Calculated properties

compound, case, theory, remark, result
Mo(321): SiHSiH* → 2 SiH*, -, r2SCAN+rVV10//rev-vdW-DF2, not checked against measurements, ΔE of reaction with adsorbates at infinite separation -0.28 eV
step from cyclo[CCHCH(O)CH2CH2CH]* and O* (initial state) to cyclo[CCCH2CH2CH(O)CH]* and OH* (final state) on the Ru(0001) facet, -, rev-vdW-DF2, not checked against measurements, ΔE of reaction with adsorbates at infinite separation 0.53 eV
the reaction SiClI* → SiI* + Cl* on Si-terminated PtSi(011) (axes b < a < c), -, optB88-vdW//rev-vdW-DF2, not checked against measurements, ΔE of reaction with adsorbates at infinite separation -0.47 eV
reaction SiCl2SiCl3* → SiCl3* + SiCl2* on Si-terminated tetragonal MoSi2(112) precovered with 7.3 N per nm², supercell area of 1.24 nm², r2SCAN+rVV10//rev-vdW-DF2, not checked against measurements; the surface itself rearranges; the layer rearranges into a lower form than its reference; the layer has a lower arrangement that the search missed; may include a further rebuilding of the surface, ΔE of reaction with adsorbates at infinite separation 0.04 eV
glassy Si4O5N2, "reaction Si-O + H2O → Si-OH + H-O of one molecule with one Si-O bond, a single typical 1.62 Å bond between the attacked Si (bound to 3 O, 1 N) and the leaving O (bound to 2 Si, bond angle 124°)", r2SCAN on r2SCAN+rVV10 geometries, the same calculation in r2SCAN+rVV10 missed its lab check on reaction energies; a learned potential made the glass; the attacked bond doesn't fully break, "ΔE_rxn (vs. free molecule + empty glass, negative = favourable) 1.36 eV"
the reaction Ti(CH3)I3* + H* → TiI3* + CH4* on Al-terminated Al3Ti(110), -, RPBE//rev-vdW-DF2, this method puts whole depositions too far uphill, ΔE of reaction with adsorbates at infinite separation -0.84 eV
surface reaction CH2C(CH)OH_ads → CH2C(CH)O_ads + H_ads on single-crystal Ni(111), -, r2SCAN+rVV10//rev-vdW-DF2, not checked against measurements, ΔE of reaction with adsorbates at infinite separation -0.03 eV
clean (100)-oriented TiN surface, "reaction Ru(EtCp)2 → C14H17Ru* + H* (by C-H scission, with the H going to the surface's N; Ru(EtCp)2 = bis(ethylcyclopentadienyl)ruthenium), surface cell area 1.16 nm²", optB88-vdW//r2SCAN+rVV10, not checked against measurements, "final-state energy with products adsorbed, relative to reactants at infinite separation -0.28 eV"
clean (111) surface of copper, "reaction HfCp(NMe2)3 → C11H22HfN3* + H* (by C-H scission; HfCp(NMe2)3 = (cyclopentadienyl)tris(dimethylamido)hafnium) at a full inhibitor layer of 2,2,6,6-tetramethyl-3,5-heptanedione (enol) (bound by Hthd → C11H19O2* + ½ H2; 1.3 per nm²), surface cell area 1.48 nm²", optB88-vdW//r2SCAN+rVV10, "not checked against measurements; a product has no bond to the surface, and might desorb; the inhibitors move aside, over an unknown barrier", "final-state energy with products adsorbed, relative to reactants at infinite separation -0.18 eV"
the reaction Mo((CH3)3CNH)((CH3)3CN)(NH3)* → Mo((CH3)3CNH)((CH3)3CN)(NH2)* + H* on Mo/N-terminated β-Mo2N(001), -, r2SCAN+rVV10//rev-vdW-DF2, this method puts whole depositions too far uphill; the program warned about an electronic state, ΔE of reaction with adsorbates at infinite separation -0.77 eV
CH3NCH* fragmentation step giving CH3N* + CH* on a CoAl(110) slab with an Al/Co mixed termination, -, rev-vdW-DF2, not checked against measurements, ΔE of reaction with adsorbates at infinite separation -0.17 eV
amorphous SiO2 with 4.1 OH per nm², "reaction O-H* + O-SiH3* → (O)2SiH2* + H2 (later ligand exchange; following O-H* + SiH3(NiPr2) → O-SiH3* + HNiPr2; the grafted Si is bonded to one O of the surface), 1.45 nm² cell", ωB97M-V//r2SCAN+rVV10 with a CCSD(T) cluster correction, not checked against measurements; one patch of a glass that a learned potential made, "ΔE to the non-interacting products (reaction energy) -0.74 eV; reaction energy to the adsorbed products, before desorption -0.81 eV; energy cost of desorbing the gaseous product from the surface 0.06 eV"
a-HfO2 with a surface OH coverage of 6.7 per nm², "reaction SiMe3Cl → SiMe3* + Cl* (SiMe3Cl = chlorotrimethylsilane), surface cell area 1.19 nm²", r2SCAN+rVV10, not checked against measurements; one patch of a glass that a learned potential made, "energy change from isolated reactants to adsorbed products, surface annealed -1.61 eV"
CH3N(CH3)CH2C(CH3)O(ads) → CH3N(CH3)CHC(CH3)O(ads) + H(ads) on Ni-terminated δ-Ni2Si(100) (axes b < a < c), -, r2SCAN+rVV10//rev-vdW-DF2, not checked against measurements, ΔE of reaction with adsorbates at infinite separation -0.03 eV
reaction Rh(CH2CHCHCH2)(Cp)* + O* → Rh(CH2CHCCH2)(Cp)* + OH* on Rh(211), -, optB88-vdW//rev-vdW-DF2, this method puts whole depositions too far uphill, ΔE of reaction with adsorbates at infinite separation -0.76 eV
the reaction WHBr* → WH* + Br* on W(110), -, r2SCAN+rVV10//rev-vdW-DF2, this method puts whole depositions too far uphill, ΔE of reaction with adsorbates at infinite separation 0.25 eV
decomposition of chemisorbed or physisorbed HfHNCl to surface-bound HfHN and Cl on Hf/N-terminated HfN(100), -, r2SCAN+rVV10//rev-vdW-DF2, this method puts whole depositions too far uphill; the program warned about an electronic state, ΔE of reaction with adsorbates at infinite separation 0.50 eV
hydroxylated anatase TiO2(001) with 4.7×10¹⁴ cm⁻² terminal OH groups, "reaction O-H* + SiMe3(NMe2) → O-SiMe3* + HNMe2 (first ligand exchange), 1.28 nm² supercell", HSE06-D3(BJ)//r2SCAN+rVV10, not checked against measurements, "net reaction energy including product desorption, from separated reactants to separated products -1.17 eV; reaction energy excluding product desorption (separated reactants to adsorbed products) -1.61 eV; energy cost of desorbing the gaseous product from the surface 0.44 eV"
splitting of chemisorbed CH2CHCHC into adsorbed CHCHCHC and a hydrogen adatom on Si-terminated Mo3Si(110), -, optB88-vdW//rev-vdW-DF2, not checked against measurements, ΔE of reaction with adsorbates at infinite separation 0.29 eV
the reaction Al(CH2CHCH2)I2* → AlI2* + CH2CHCH2* on Al/Ni-terminated NiAl(110), -, r2SCAN+rVV10//rev-vdW-DF2, this method puts whole depositions too far uphill; a bond is so stretched that an adsorbate may be little more than its pieces, ΔE of reaction with adsorbates at infinite separation 0.32 eV
bare C54-phase TiSi2(001), "reaction MoO2Cl2 → MoO2Cl* + Cl* at a full inhibitor layer of acetylacetone (enol) (bound by Hacac → C5H7O2* + H*; 2.6 per nm²), surface cell area 1.57 nm²", r2SCAN+rVV10, "not checked against measurements; other bonds change too; the inhibitors move aside, over an unknown barrier; the slab has a lower form", "final-state energy with products adsorbed, relative to reactants at infinite separation -1.92 eV"
a-Ta2O5 with a surface OH coverage of 4.7 per nm², "reaction O-H* + Ru(EtCp)2 → O-Ru(EtCp)* + EtCpH (Ru(EtCp)2 = bis(ethylcyclopentadienyl)ruthenium) at a full inhibitor layer of acetic acid (bound by AcOH + OH* → C2H3O2* + H2O; 3.9 per nm²), less one molecule per cell,, surface cell area 1.27 nm²", optB88-vdW//r2SCAN+rVV10, not checked against measurements; one patch of a glass that a learned potential made; other bonds change too; the slab has a lower form, "final-state energy with products adsorbed, relative to reactants at infinite separation -0.36 eV; net reaction energy with reactants and products at infinite separation 1.13 eV"
surface reaction Ti(CH3)Br3(a) → TiBr3(a) + CH3(a) over Al-terminated TiAl(110) (γ phase), -, rev-vdW-DF2, this method puts whole depositions too far uphill, ΔE of reaction with adsorbates at infinite separation 0.34 eV
Si(001) 2×1 surface without co-adsorbates, "reaction GeH2* → GeH* + H* (decomposition of an adsorbed fragment; the group's H moves to a surface Si atom that is two bonds from its site) bridging the two atoms of one dimer (Si and Si), 2.36 nm² supercell", rev-vdW-DF2//r2SCAN+rVV10, not checked against measurements; the path was followed in a higher electronic state, reaction energy -0.33 eV
decomposition of chemisorbed or physisorbed CH3CC to surface-bound CH2CC and H on Al/Sc-terminated Al3Sc(111), -, RPBE//rev-vdW-DF2, not checked against measurements, ΔE of reaction with adsorbates at infinite separation 0.31 eV
reaction H2* + I* → HI* + H* on Si-terminated TiSi(210) (axes b < c < a), -, rev-vdW-DF2, not checked against measurements, ΔE of reaction with adsorbates at infinite separation 1.05 eV
the reaction IrO(CH2CHCH2)* → IrO* + CH2CHCH2* on Ir(211), -, r2SCAN+rVV10//rev-vdW-DF2, this method puts whole depositions too far uphill, ΔE of reaction with adsorbates at infinite separation -1.08 eV
reaction star-C4* → CCC* + C* on Co/Si-terminated CoSi(100), star-C4: three bare carbon atoms around a fourth, RPBE//rev-vdW-DF2, not checked against measurements; the surface itself rearranges, ΔE of reaction with adsorbates at infinite separation 0.24 eV
"P-doped silica glass (PSG, atomic P/Si = 1/8, Si32P4O74 supercell)", "reaction Si-O + HBr → Si-Br + H-O of one molecule with one Si-O bond, for one 1.63 Å Si–O bond chosen for its low-energy transition state, attacked Si coordinated by 4 O, leaving O by 2 Si, Si–O–Si angle 126°", rev-vdW-DF2 on r2SCAN+rVV10 geometries, the same calculation in r2SCAN+rVV10 missed its lab check on reaction energies; the glass is a bond-switching model; the attacked bond doesn't fully break, "ΔE_rxn (vs. free molecule + empty glass, negative = favourable) 0.37 eV"
"C2H6_ad → C2H5_ad + H_ad on IrSi (011) (Si-terminated, axes b < a < c)", -, rev-vdW-DF2, not checked against measurements, ΔE of reaction with adsorbates at infinite separation -0.45 eV
"Ge monolayer on Si(001)-(2×1), bare except at the reaction site", "reaction Si2H5* → SiH2* + SiH3* (decomposition of an adsorbed fragment; the group's SiH3 moves to a surface Ge atom that is three or more bonds from its site, and its Si atom bonds to a surface Ge atom that is two bonds from its site) at the two atoms of one dimer (Ge-Si2H5 and Ge-H), 2.36 nm² supercell", r2SCAN+rVV10, "not checked against measurements; a state with two lone dangling bonds may have a lower, spin-polarized form", reaction energy 0.11 eV
elementary step RuH2(PF3)* → RuH(PF3)* + H* on the Ru/Si-terminated (110) surface of RuSi in the CsCl structure type, -, optB88-vdW//rev-vdW-DF2, this method puts whole depositions too far uphill, ΔE of reaction with adsorbates at infinite separation 0.19 eV